r²SCAN+rVV10 run on K3CeAc2S6 (C2/m) finished: electron mass (at 2° from a) = 10 m_e, electron mass (along b) = 11 m_e, electron mass (at 2° from the normal to the ab plane) = 22 m_e
r²SCAN+rVV10 run on C10H12AgAsF6N4 (#15) finished: electron mass (at 14° from [101]) = 2.0 m_e, electron mass (at 7° from [10−1]) = 4.3 m_e, electron mass (along b) = 15 m_e
r²SCAN+rVV10 run on Ag2Te3Zr (#12) finished: electron mass (along b) = 0.48 m_e, electron mass (at 13° from [101]) = 1.4 m_e, electron mass (at 30° from c) = 9.0 m_e
r²SCAN+U run on CrIn2O6Zn (#1) finished: electron mass (at 8° from b) = 3.1 m_e, electron mass (at 4° from [111]) = 13 m_e, electron mass (at 11° from [10−1]) = 23 m_e